We ran MS2 on GeSiO4 (P2_1, No. 4) (remark: doubtful) and found that its hole conductivity effective mass (directional harmonic mean) is 2.946 m_0.